Calculated properties

Calculations on MgGa4O7 in #15 (at 6 GPa) with DFT-r2SCAN yield a static εr of 19.1.
Calculations on MgAu2O4 in #88 with DFT-PBEsol yield an electron band mass of 4.23 m₀.
Calculations on LaHfSbO6 in P312 with DFT-PBEsol yield a lowest zone-center optical phonon frequency (negative if imaginary) of 92.16 1/cm, a mean clamped-ion dielectric constant of 4.186, a κl,avg (300 K) of 5.466 W/mK, a lattice contribution to the thermal conductivity normal to the c axis at 300 K of 5.998 W/mK, a κL along the c axis at 300 K of 4.402 W/mK and an average κL at 300 K (isotopically pure) of 5.477 W/mK.
With DFT-HSE06, we obtain for Ga3AsBi2 in #119 a calculated energy band gap of 0.00 eV.